Calculated properties

We ran rev-vdW-DF2 on CH<sub>3</sub>NC(CH<sub>3</sub>)O* + O* → CH<sub>3</sub>C(O)NCH<sub>2</sub>* + OH* on Ru(0001) (remark: this method missed its lab check) and found that its activation energy E<sub>a</sub> (reference: reactants adsorbed separately) is 1.42 eV.
When the surface reaction HCOOH(ads) + Cl(ads) → HCOO(ads) + HCl(ads) on Mo(110) bearing 5.3 preadsorbed Cl per nm² (1.12 nm² surface supercell) is calculated with RPBE//rev-vdW-DF2 (remark: the layer rearranges into a higher form than its reference, and a lower one may exist; only an estimate, as no saddle converged), the activation energy E<sub>a</sub> (reference: reactants adsorbed separately) is 0.95 eV.